DFT results

DFT-r2SCAN predicts that Zr3Pd7 (Pmmm) (ISPIN = 1) has a formation energy of -0.75 eV/atom.